According to r²SCAN+rVV10, monoclinic Ca-Ni-Ga compound Ca4Ni4Ga (C2/m) has an E_f of -0.21 eV atom⁻¹. At the PET-OMat-S (machine-learned potential) level, cubic Ni2SiSe4 (Fd-3m) shows an E_f of -0.21 eV atom⁻¹. At the MACE-MPA-0 (machine-learned potential) level, monoclinic VWRu2Ni4Si10 (C2) shows an E_f of -0.29 eV atom⁻¹. At the HSE06 level, hexagonal niobium iron arsenide NbFeAs (P-62m) (remark: not the ground state; doubtful: it relaxed to a cell whose proportions differ from the given one's by over 8%) shows an E_f of -0.40 eV atom⁻¹. According to PET-OMat-S (machine-learned potential), MgAg2GeTe4 (I-42m) has an E_f of -0.28 eV atom⁻¹. According to HSE06, orthorhombic Ca-Zn compound CaZn (Pnma) has an E_f of -0.21 eV atom⁻¹. According to PET-OMat-S (machine-learned potential), monoclinic titanium telluride TiTe3 (P2_1/m) (remark: doubtful: it includes the strain energy of another functional's geometry) has an E_f of -0.49 eV atom⁻¹. According to SCAN, CaPdO3 (P63/mmc) has an E_f of -1.56 eV atom⁻¹. At the SCAN level, U2Ti (P6/mmm) (remark: doubtful: it includes the strain energy of another functional's geometry) shows an E_f of -0.13 eV atom⁻¹. According to mBEEF, tetragonal Na2MnSiSe4 (P-4) (remark: doubtful: it includes the strain energy of another functional's geometry) has an E_f of -0.94 eV atom⁻¹. At the r²SCAN+SOC level, rhombohedral niobium gallium carbide Nb2GaC (R-3m) (remark: doubtful: it includes the strain energy of another functional's geometry) shows an E_f of -0.55 eV atom⁻¹. According to HSE06, tetragonal chromium iron gallium nitride Cr2FeGaN (P4/mmm) (remark: doubtful) has an E_f of -0.17 eV atom⁻¹. According to r²SCAN+D3(BJ), WMoS2Se2 (P3m1) has an E_f of -0.84 eV atom⁻¹. At the MACE-MPA-0 (machine-learned potential) level, tetragonal Ru-Cu compound RuCu8 (I4/mmm) shows an E_f of 0.12 eV atom⁻¹. According to PET-OMAD-S (machine-learned potential), monoclinic Nb-Cu-Al compound Nb3Cu2Al4 (C2/m) has an E_f of -0.22 eV atom⁻¹. At the r²SCAN+rVV10 level, rhombohedral Sc-Rh-Zn-Pb compound Sc2Rh4ZnPb (R-3m) shows an E_f of -0.79 eV atom⁻¹.